Simulation summary

1. hydroxylated α-Al₂O₃(0001) (15.3 bridging OH/nm²), gain peak (mostly the antisymmetric deformation of CH3 bonded to Si) in the infrared difference spectrum (after less before, reacting groups only, field normal to the surface, 20 cm-1 line width) of the step O-H* + O-SiMe2(NMe2)* → (O)2SiMe2* + HNMe2 (earlier: SiMe2(NMe2)2 binds at O-H and loses NMe2 as HNMe2), simulation cell of 1.4 nm²: r2SCAN+rVV10 (remark: such values missed their lab check in r2SCAN+rVV10; the product may have lower forms) harmonic wavenumber 1438 cm-1